Simulation summary

When intermetallic W3Zn2CdAl6 (Fmmm) is calculated with hybrid DFT (HSE06), the DOS near E_F (about ±0.4 eV) is 0.065 states/eV per atom, the maximum phonon frequency at Γ (simulation cell) is 397.1 1/cm and the ΔE_mix vs. I4/mmm WZnAl2 and I4/mmm WCdAl2 is 12.12 meV/atom.

We ran r2SCAN+rVV10 on CrCu4 (C2/m) and found that its DOS near E_F (about ±0.4 eV) is 0.617 states/eV per atom.

We ran vdW-DF3-opt2 on intermetallic Rh3Al (P4/mbm) (in the unit cell of Pd3Al) and found that its DOS near E_F (about ±0.4 eV) is 1.009 states/eV per atom.

We ran r2SCAN+SOC on Ti5S2Se6Te2 (P3m1) (-1% biaxial strain in the (0001) plane) and found that its DOS near E_F (about ±0.4 eV) is 0.373 states/eV per atom.

We ran optPBE-vdW on ordered Ta0.5Nb0.5S (P-31m) and found that its DOS near E_F (about ±0.4 eV) is 0.628 states/eV per atom, its maximum phonon frequency at Γ (simulation cell) is 364.9 1/cm and its ΔE_mix vs. P63/mmc NbS and P63/mmc TaS is -3.768 meV/atom.

We ran r2SCAN+SOC on ZrNb5N6 (P-6m2) and found that its DOS near E_F (about ±0.4 eV) is 0.237 states/eV per atom.

We ran DFT (r2SCAN) on Al3N2As (P6_3mc) and found that its DOS near E_F (about ±0.4 eV) is 0.084 states/eV per atom.

When Ti3W3Ge2Si (P-62m) is calculated with hybrid DFT (HSE06), the DOS near E_F (about ±0.4 eV) is 0.498 states/eV per atom, the arithmetic mean of the Voigt and Reuss shear moduli is 94.90 GPa, the E_Hill is 246.5 GPa, the elastic stiffness constant C11 is 349.4 GPa, the elastic stiffness constant C12 is 172.9 GPa and the elastic stiffness constant C13 is 124.9 GPa.

When the titanium vanadium boride TiVB4 (P6/mmm) (superlattice with 1/1 periodicity) is calculated with DFT (PBEsol), the DOS near E_F (about ±0.4 eV) is 0.311 states/eV per atom, the isotropically averaged Drude plasma energy is 5.601 eV, the Drude ħω_p (ab-plane component) is 5.731 eV, the Drude plasma energy ħω_p along the c axis is 5.332 eV, the ⟨ρλ⟩ (orientational average) is 8.897 10⁻¹⁶ Ω m² and the ρλ perpendicular to the c-axis is 8.346 10⁻¹⁶ Ω m².

When Pt2Ni2AgIrAl6 (I4mm) is calculated with DFT (r2SCAN), the DOS near E_F (about ±0.4 eV) is 0.318 states/eV per atom and the maximum phonon frequency at Γ (simulation cell) is 369.4 1/cm.

We ran DFT (PBEsol) on Co4Ir2Ni3 (C2/m) and found that its DOS near E_F (about ±0.4 eV) is 1.509 states/eV per atom, its spin polarization P close to the Fermi level is -17.04 %, its arithmetic mean of the Voigt and Reuss shear moduli is 127.3 GPa, its E_Hill is 316.1 GPa, its maximum phonon frequency at Γ (simulation cell) is 273.3 1/cm and its largest on-site spin moment is 1.250 μ_B.

We ran DFT (LDA) on the calcium aluminum tin germanide CaAlSnGe2 (Cm) and found that its DOS near E_F (about ±0.4 eV) is 0.240 states/eV per atom.

We ran r2SCAN+D3(BJ) on Nb3C2As (P6_3/mmc) and found that its DOS near E_F (about ±0.4 eV) is 0.485 states/eV per atom.

We ran HSE12 on the magnesium nickel phosphide MgNi2P2 (Fmmm) and found that its DOS near E_F (about ±0.4 eV) is 0.272 states/eV per atom.

When intermetallic Cr2MoRu (R-3m) is calculated with SCAN+rVV10, the DOS near E_F (about ±0.4 eV) is 1.335 states/eV per atom.

When Ba2SrZrAl2O9 (P-3m1) is calculated with DFT (PBEsol), the DOS near E_F (about ±0.4 eV) is 0.680 states/eV per atom, the arithmetic mean of the Voigt and Reuss shear moduli is 80.53 GPa, the E_Hill is 205.7 GPa, the elastic stiffness constant C11 is 265.4 GPa, the elastic stiffness constant C12 is 100.5 GPa and the elastic stiffness constant C13 is 97.30 GPa.